{"compound": "clean W(110) surface", "system": "HfCl4 adsorbed on a full inhibitor layer of 1,2,4-triazole (bound by triazole → C2H3N3*; 2.7 per nm²), surface cell area 1.48 nm²", "method": "r2SCAN+rVV10", "minimum interatomic distance between Cl of the adsorbed molecule and W of the substrate surface [Å]": 2.58, "nearest-neighbour distance from the molecule's Hf to inhibitor N [Å]": 2.11, "z-position of the precursor Hf relative to the top heavy atom of the undisturbed layer [Å]": 2.2, "Q_Bader(adsorbate) [e]": -0.17}